{"formula": "AlB4Fe3", "sg": "Pmmm", "xc": "r2SCAN", "crystallographic density Dx [g cm⁻³]": 5.81, "energy relative to the most stable decomposition products [meV per atom]": 86, "cohesive energy (E_coh) [eV per atom]": 5.47, "total DOS at the Fermi energy [per eV per atom]": 0.31}